HF-induced splitting of TaO(OH)2-OTaO(OH)2 (Ta2O5 model cluster) at its Ta–O bond under aqueous conditions, microsolvated with 1 extra explicit H₂O, c(etchant) = 1 mol L⁻¹, new group adds to the metal first by B3LYP-D4/C-PCM (remark: this method missed its lab check; the metal has fewer neighbors than in many solids, so may react far more easily than its film; the metal may hold too few waters; ωB97M-V's barriers on metals are below measured ones; forms with a further bridge, which can be much lower, were left out) -> Gibbs free energy increase at 25 °C between the two points that define the ωB97M-V barrier 56.4 kJ mol⁻¹